Compound, Symmetry, Method, Remark, Energy relative to the fluorite phase [meV atom⁻¹]
anatase HfO2, I41/amd, PW91, doubtful: it includes the strain energy of another functional's geometry, -94.19
t-O2Zr, -, PBEsol, -, -19.17